{"formula": "a free-standing (101) film of 6 cation layers cut from tetragonal (P42/nmc) HfO2", "case": "indexed on a 3.6 × 3.6 × 5.2 Å cell, bare, doped with 1 Al for Hf and 1 interstitial H per 45 Å² cell, dopants in the outermost cation layer", "xc": "r2SCAN on r2SCAN+rVV10 geometries", "remark": "not checked against measurements; includes the doped film's leaving its phase", "solution energy E_sol of Al from corundum and H₂O, with release of monoclinic HfO₂ [eV per Al]": -1.321, "Δ(E_vac,near − E_vac,far) on doping (faces near to and far from the dopants) [eV]": -2.78}
{"formula": "unsupported 6-cation-layer (100) slab cleaved from ferroelectric o-ZrO₂ (Pca21)", "case": "polar axis ∥ c, uncapped, 1×2 cell, Zr-site Al doping in the first subsurface cation plane, 2 Al and 1 O vacancy per 51 Å²", "xc": "PBEsol on r2SCAN+rVV10 geometries", "remark": "not checked against measurements; the doped film is only metastable", "Al solution energy referenced to α-Al2O3 and m-ZrO₂ [eV per Al]": 0.748, "Δ(E_vac,near − E_vac,far) on doping (faces near to and far from the dopants) [eV]": -0.11}